DFT results

TiZrHf2N4 (C2/m, No. 12), (010)-oriented surface, 6.3 Å film | r²SCAN | mean distance to the nearest neighbour 2.073 Å | distance between the film's outermost nuclei 4.963 Å | shortest distance between two atoms 1.990 Å
ordered Si1.5Ge0.5C (C2221, No. 20), (110)-oriented surface, 13.7 Å film | GGA-PBE | mean distance to the nearest neighbour 2.014 Å | distance between the film's outermost nuclei 13.51 Å | shortest distance between two atoms 1.871 Å
AlZnPd, thin (110)-oriented layer, about 8 Å thick, with Ga for the outermost Zn | GGA-PBEsol | mean distance to the nearest neighbour 2.489 Å | height between the outermost atoms 6.416 Å | distance from a replaced site to the nearest atom of the rest of the film 2.468 Å
BeHgCdTe3 (P3m1, No. 156), (11-20)-oriented surface, 4.5 Å film | GGA-PBE | mean distance to the nearest neighbour 2.587 Å | distance between the film's outermost nuclei 3.065 Å | shortest distance between two atoms 2.371 Å
delafossite AgAlO2 (R-3m), (11-20) surface, 7.3 Å film | GGA-PBE | mean distance to the nearest neighbour 1.912 Å | distance between the film's outermost nuclei 6.076 Å | shortest distance between two atoms 1.786 Å
potassium tetrafluorogallate (I-4m2, No. 119), (100)-oriented surface, 11.2 Å film | GGA-PBEsol (remark: doubtful: the pseudopotential, basis or grid may have caused an error) | mean distance to the nearest neighbour 1.978 Å | shortest distance between two atoms 1.833 Å
sodium bismuth disulfide (R-3m, No. 166), (11-20)-oriented surface, 16.3 Å film | r²SCAN | mean distance to the nearest neighbour 2.684 Å | distance between the film's outermost nuclei 14.18 Å | shortest distance between two atoms 2.576 Å
CdZnTe2 (I-42d), (110) surface, 6.7 Å film | GGA-PBEsol | mean distance to the nearest neighbour 2.631 Å | distance between the film's outermost nuclei 5.010 Å | shortest distance between two atoms 2.567 Å
zinc-blende GaAs (F-43m), (110) surface, 4.0 Å film | GGA-PBEsol | mean distance to the nearest neighbour 2.410 Å | distance between the film's outermost nuclei 2.522 Å | shortest distance between two atoms 2.410 Å
InAuMnZr (P4mm, No. 99), (110)-oriented surface, 7.4 Å film | GGA-PBE | mean distance to the nearest neighbour 2.827 Å | distance between the film's outermost nuclei 5.424 Å | shortest distance between two atoms 2.703 Å
TaP4 (C2/c), (001) surface, 5.5 Å film | GGA-PBEsol | mean distance to the nearest neighbour 2.258 Å | distance between the film's outermost nuclei 3.999 Å | shortest distance between two atoms 2.192 Å
ordered Mg0.5Zn0.5O (Pmn21, No. 31), (100)-oriented surface, 6.5 Å film | GGA-PBEsol | mean distance to the nearest neighbour 1.908 Å | distance between the film's outermost nuclei 4.962 Å | shortest distance between two atoms 1.870 Å
TaVO5 (P21/m), (010) surface, 7.5 Å film | GGA-PBE | mean distance to the nearest neighbour 1.774 Å | distance between the film's outermost nuclei 6.246 Å | shortest distance between two atoms 1.608 Å
NbHfC2 (Pmmn, No. 59), (010)-oriented surface, 4.6 Å film | GGA-PBE | mean distance to the nearest neighbour 2.189 Å | distance between the film's outermost nuclei 2.309 Å | shortest distance between two atoms 2.127 Å
TaNb2C3 (I4/mmm), (001) surface, 6.7 Å film | GGA-PBE | mean distance to the nearest neighbour 2.169 Å | distance between the film's outermost nuclei 4.607 Å | shortest distance between two atoms 2.091 Å
CrB-type NiHf, (010)-oriented surface, 19.4 Å film | GGA-PBEsol | mean distance to the nearest neighbour 2.602 Å | distance between the film's outermost nuclei 17.16 Å | shortest distance between two atoms 2.573 Å
lanthanum monotelluride, thin (001)-oriented layer, about 10 Å thick, with Ce for the outermost La | GGA-PBE | mean distance to the nearest neighbour 3.144 Å | height between the outermost atoms 6.779 Å | distance from a replaced site to the nearest atom of the rest of the film 3.034 Å
Pb3CaI8 (P-3m1, No. 164), 2D sheet, 1 layer | PBE+D3(BJ) | mean distance to the nearest neighbour 3.181 Å | height between the outermost atoms 3.827 Å | lattice constant a 9.073 Å
Zn4S3Se (Cm), (010) surface, 5.8 Å film | GGA-PBEsol | mean distance to the nearest neighbour 2.283 Å | distance between the film's outermost nuclei 4.302 Å | shortest distance between two atoms 2.236 Å
Al2EuSi2 (P-3m1, No. 164), (11-20)-oriented surface, 4.2 Å film | GGA-PBE | mean distance to the nearest neighbour 2.588 Å | distance between the film's outermost nuclei 2.438 Å | shortest distance between two atoms 2.475 Å
NiAs-type SnCu (P63/mmc), (10-10) surface, 10.7 Å film | r²SCAN | mean distance to the nearest neighbour 2.567 Å | distance between the film's outermost nuclei 9.164 Å | shortest distance between two atoms 2.478 Å
AlInCdO4 (R3m, No. 160), (11-20)-oriented surface, 6.7 Å film | GGA-PBE | mean distance to the nearest neighbour 1.979 Å | distance between the film's outermost nuclei 5.758 Å | shortest distance between two atoms 1.788 Å
CdHgScNa (P4mm, No. 99), (110)-oriented surface, 4.9 Å film | GGA-PBEsol | mean distance to the nearest neighbour 2.925 Å | distance between the film's outermost nuclei 4.172 Å | shortest distance between two atoms 2.835 Å
ordered Ga0.75Al0.25As (P3m1, No. 156), (11-20)-oriented surface, 6.0 Å film | r²SCAN | mean distance to the nearest neighbour 2.431 Å | distance between the film's outermost nuclei 4.425 Å | shortest distance between two atoms 2.402 Å